Task: estimate the HSE06 result for the point defect In(Pd) (next to 6 Ag, 4 Pd and 2 Sn) in SnAg2Pd3 (#10) (on 1 of 12 sublattice sites).
Answer: substitution energy 0.7 eV

Q: What does HSE06 give for the point defect Rh(Ga) in chalcopyrite GaCuS2 (on 1 of 8 sublattice sites) (remark: doubtful: it includes the strain energy of another functional's geometry)?
A: The substitution energy is 2.8 eV.

Q: What does PET-MAD-S 1.6 (machine-learned potential) give for the point defect La(Sc) in AlPd5Sc2 (#55) (on 1 of 8 sublattice sites)?
A: The substitution energy is 0.9 eV.

Task: estimate the r²SCAN result for the point defect P(Se) (next to 2 Hg and 2 Zn) in Zn2HgSSe2 (#44) (on 1 of 10 sublattice sites).
Answer: substitution energy 1.6 eV

Task: estimate the r2SCAN+D3(BJ) result for the point defect Hg(Zn) (site 3 of 3) in Zn11Ca (#141) (on 1 of 22 sublattice sites) (remark: doubtful: it includes the strain energy of another functional's geometry).
Answer: substitution energy 0.4 eV

Task: estimate the HSE06 result for the point defect Na(Ca) in Rh2CaGe2 (#139) (on 1 of 5 sublattice sites).
Answer: substitution energy 1.6 eV

Task: estimate the r²SCAN result for the point defect Zr(V) in CrV2B6 (#191) (on 1 of 12 sublattice sites).
Answer: substitution energy 0.3 eV

Task: estimate the r2SCAN+SOC result for the point defect N(C) in CuCo3LaC (#191) (on 1 of 6 sublattice sites).
Answer: substitution energy -0.2 eV

Task: estimate the HSE06+D3(BJ) result for the point defect In(Si) (site 1 of 2) in orthorhombic SiAs2 (#55) (on 1 of 16 sublattice sites).
Answer: substitution energy 1.0 eV

Q: What does HSE06 give for the point defect Zr(V) in Mo4V (#166) (on 1 of 7 sublattice sites) (remark: doubtful)?
A: The substitution energy is 0.8 eV.

Task: estimate the HSE06 result for the point defect Si(Al) (9-fold site) in Al3Ru (#136) (on 1 of 24 sublattice sites) (remark: doubtful: it includes the strain energy of another functional's geometry).
Answer: substitution energy 0.6 eV

Task: estimate the BEEF-vdW result for the point defect As(Te) in Ga2S2Te (#109) (on 1 of 6 sublattice sites) (remark: doubtful: it includes the strain energy of another functional's geometry).
Answer: substitution energy 1.2 eV

Q: What does PET-MAD-S 1.6 (machine-learned potential) give for Au substituting for Pd in BaPdRhGe2 (I-4m2) (1 in 5) (remark: doubtful: it relaxed to a cell whose proportions differ from the given one's by over 8%)?
A: The substitution energy is 0.9 eV.

Q: What does SevenNet-0 (machine-learned potential) give for Cd substituting for In in Rh7In (Fm-3m) (1 in 4)?
A: The substitution energy is 1.1 eV.

Q: What does r2SCAN+D3(BJ)-ATM give for the point defect Zn(Li) in LiSb3O8 (#14) (on 1 of 4 sublattice sites)?
A: The substitution energy is 1.8 eV.

Q: What does r²SCAN give for the point defect P(O) in LiH2OCl (#51) (on 1 of 8 sublattice sites)?
A: The substitution energy is 5.6 eV.

Q: What does MACE-MPA-0 (machine-learned potential) give for the point defect C(Si) in ZrSiO4 (#141) (on 1 of 6 sublattice sites)?
A: The substitution energy is 5.9 eV.

Task: estimate the PBEsol result for the point defect Cd(Hg) in TlHg2AgS4 (#121) (on 1 of 8 sublattice sites).
Answer: substitution energy -0.9 eV

Task: estimate the HSE06 result for the point defect Zn(Ca) in AlCa3O (#221) (on 1 of 24 sublattice sites) (remark: doubtful: it includes the strain energy of another functional's geometry).
Answer: substitution energy 1.9 eV

Q: What does PBEsol give for Cs substituting for Na in KNa2VO4 (I-42m) (1 in 8)?
A: The substitution energy is 0.6 eV.

Task: estimate the r2SCAN+SOC result for the point defect Nb(W) (site 2 of 3) in MoW5V6 (#12) (on 1 of 10 sublattice sites) (remark: doubtful: it includes the strain energy of another functional's geometry).
Answer: substitution energy 0.3 eV

Q: What does r2SCAN+D3(BJ)-ATM give for the point defect P(S) (site 3 of 3) in CdS (#160) (on 1 of 12 sublattice sites)?
A: The substitution energy is 2.7 eV.

Q: What does SOGGA11 give for Na substituting for Ga in zinc-blende GaAs (F-43m) (1 in 16) (remark: doubtful: it includes the strain energy of another functional's geometry)?
A: The substitution energy is 2.7 eV.

Task: estimate the HSE06 result for the point defect Si(Al) in Al2Au4ScCa (#166) (on 1 of 8 sublattice sites) (remark: doubtful: it includes the strain energy of another functional's geometry).
Answer: substitution energy 0.9 eV

Task: estimate the r²SCAN result for the point defect K(La) in Al2Fe2La2C (#12) (on 1 of 8 sublattice sites).
Answer: substitution energy 3.0 eV

Task: estimate the PBEsol result for Sr substituting for Ca (15-fold site) in Ca2Ni12P7 (P-6) (1 in 4).
Answer: substitution energy 0.7 eV

Q: What does PET-OMAD-S (machine-learned potential) give for the point defect Te(P) in Al4N3P (#156) (on 1 of 4 sublattice sites)?
A: The substitution energy is 2.3 eV.

Q: What does rVV10 give for the point defect Mn(Sc) in InScTe3 (#9) (on 1 of 6 sublattice sites)?
A: The substitution energy is 3.1 eV.

Q: What does HSE06 give for the point defect Ga(Mg) in wurtz-stannite Cu2MgSiS4 (on 1 of 4 sublattice sites) (remark: doubtful: it includes the strain energy of another functional's geometry)?
A: The substitution energy is 2.9 eV.

Task: estimate the GAM result for the point defect Fe(Ru) in Al5Ni2CoRu2 (#123) (on 1 of 8 sublattice sites) (remark: doubtful: it includes the strain energy of another functional's geometry).
Answer: substitution energy 1.0 eV

Task: estimate the r²SCAN result for the point defect Pd(Cu) (site 1 of 2) in Cu (#12) (on 1 of 27 sublattice sites).
Answer: substitution energy -0.4 eV

Task: estimate the PBEsol result for the point defect Ag(Ru) in In3RuBa (#166) (on 1 of 7 sublattice sites).
Answer: substitution energy 0.9 eV